Calculated properties

Compound & Space group & Method & Result \\
\hline
monoclinic As4 Co3 Mn1 & P2/m, monoclinic & r2SCAN & C44 47.9 GPa; C55 79.3 GPa; C66 81.4 GPa; C15 -2.4 GPa; C25 -3.2 GPa; C35 6.5 GPa \\
orthorhombic Al9 Ca3 Mg2 & Immm, orthorhombic & r2SCAN & C44 40.3 GPa; C55 34.7 GPa; C66 47.2 GPa \\
hexagonal Al1 Au1 Ti1 & P63/mmc, hexagonal & r2SCAN & C11 251 GPa; C12 113 GPa; C13 84.3 GPa; C33 190 GPa; C44 55.2 GPa \\
triclinic C6H10CuN8O6 & P-1, triclinic & r²SCAN+rVV10 & C11 39.9 GPa; C12 22.3 GPa; C13 32.4 GPa; C22 26.9 GPa; C23 33.2 GPa; C33 108 GPa \\
LaMg6In2 & P4/mmm & r2SCAN & C11 79.1 GPa; C12 21.9 GPa; C13 36.8 GPa; C33 59.7 GPa; C44 34.9 GPa; C66 35.3 GPa \\
rhombohedral H6 Ru1 Th1 & R-3m, rhombohedral & r2SCAN & C11 223 GPa; C12 63.7 GPa; C13 59.3 GPa; C33 150 GPa; C44 47.6 GPa; C14 8.1 GPa \\
TiWRh6 & P4/mmm & r2SCAN & C11 534 GPa; C12 114 GPa; C13 199 GPa; C33 454 GPa; C44 208 GPa; C66 120 GPa \\
orthorhombic Al2 Ni5 Si1 & Pbam, orthorhombic & r2SCAN & C11 353 GPa; C12 103 GPa; C13 135 GPa; C22 323 GPa; C23 167 GPa; C33 295 GPa \\
tetragonal Al1 Co5 Ga4 & P4/mmm, tetragonal & r2SCAN & C11 250 GPa; C12 150 GPa; C13 136 GPa; C33 318 GPa; C44 127 GPa; C66 137 GPa \\
triclinic vanadium fluorophosphate (V(PO4)F) & P-1, triclinic & r²SCAN+U & C11 182 GPa; C12 14.0 GPa; C13 39.2 GPa; C22 151 GPa; C23 28.3 GPa; C33 160 GPa \\
orthorhombic rhenium dioxide (ReO2) & Pbcn, orthorhombic & r2SCAN & C11 387 GPa; C12 271 GPa; C13 186 GPa; C22 473 GPa; C23 170 GPa; C33 529 GPa \\
MoCoPt6 & C2/m & r2SCAN & C46 -15.9 GPa \\
Ti2NbV2B6 & Cmmm & r2SCAN & C11 614 GPa; C12 76.8 GPa; C13 135 GPa; C22 569 GPa; C23 135 GPa; C33 481 GPa \\
monoclinic Pt2 Sc2 Zn3 & C2/m, monoclinic & r2SCAN & C46 0.7 GPa \\
Hf3Nb3Al2 & Pmmm & r2SCAN & C44 73.0 GPa; C55 100 GPa; C66 60.2 GPa \\
tetragonal Al1 La5 Te4 & I4/m, tetragonal & r²SCAN+rVV10 & C11 122 GPa; C12 30.2 GPa; C13 12.8 GPa; C33 145 GPa; C44 16.1 GPa; C66 32.3 GPa \\
Rb2K2BeP2 & R-3m & r²SCAN+rVV10 & C11 32.5 GPa; C12 12.2 GPa; C13 9.0 GPa; C33 46.2 GPa; C44 3.3 GPa; C14 1.4 GPa \\
orthorhombic Al2 Pd1 Sc1 & Cmcm, orthorhombic & r2SCAN & C44 69.1 GPa; C55 95.6 GPa; C66 47.9 GPa \\
tetragonal Au4 Ba2 Ga3 Si1 & P-4m2, tetragonal & r2SCAN & C11 110 GPa; C12 38.3 GPa; C13 60.5 GPa; C33 84.6 GPa; C44 28.4 GPa; C66 16.4 GPa \\
monoclinic C4 Hf1 Nb1 Ta2 & P2/m, monoclinic & r2SCAN & C46 39.1 GPa \\
tetragonal Al1 In1 Sr1 Te4 & P4/nbm, tetragonal & r²SCAN+rVV10 & C11 41.1 GPa; C12 18.7 GPa; C13 14.3 GPa; C33 67.8 GPa; C44 14.6 GPa; C66 17.5 GPa \\
C12H8Hg2I4N6 & P-1 & r²SCAN+rVV10 & C44 6.5 GPa; C55 6.9 GPa; C66 4.6 GPa; C14 0.4 GPa; C15 0.1 GPa; C16 -1.1 GPa \\
ZrRh & Pm-3m & r2SCAN & C11 186 GPa; C12 170 GPa; C44 41.2 GPa \\
orthorhombic Co1 In1 Mn2 & Imm2, orthorhombic & r2SCAN & C11 133 GPa; C12 80.2 GPa; C13 91.0 GPa; C22 211 GPa; C23 12.2 GPa; C33 183 GPa \\